## ErIrBe4 in F-43m, element: Ir
r2SCAN, harmonic results
square root of the one-axis MSD of iridium atoms at 298 K calculated with the r²SCAN functional: 0.074 Å